InSe [I4/mmm] by r2SCAN+rVV10 (remark: only rough, in a semimetal) → intermediate-to-maximum principal plasma frequency ratio 0.70
monoclinic KTlSiSe3 [C2/m] by r2SCAN+rVV10 → ρ_calc 4.77 g/cm^3, energy above the convex hull of competing phases -3 meV per atom, cohesive energy of the solid 3.54 eV per atom
monoclinic Cu2HgIn2S5 [Cm], temperature: 300 by HSE06 → HSE06 κph(300 K) along the crystallographic c axis from the Peierls–Boltzmann equation 1.71 W/(m·K)
tetragonal CuAg8 [I4/mmm] by r2SCAN → bulk modulus K 108 GPa
(10-10)-oriented hexagonal Nb5Ge3B surface [P6_3/mcm] by r2SCAN → surface energy per unit area 1.99 J m-2
AcHf2N3 [Immm] by r2SCAN → magnetic moment 0.00 Bohr magnetons per atom
tetragonal CuHg2AlS4 [I-42m] by r2SCAN+rVV10 → pressure dependence of the mean index of refraction d⟨n⟩/dP -14.59 10⁻³ per GPa, highest photoelastic stress coefficient 86.5 per TPa, largest longitudinal-mode acousto-optic figure of merit 97.78 10⁻¹⁵ s³/kg, largest Brillouin scattering figure of merit n⁷p²/ρv 828 10⁻⁹ m² s/kg
NaSrSnNbO6 [F-43m] by HSEsol, of the electrons alone, at long wavelengths → Δn 0.000, refractive index n 1.994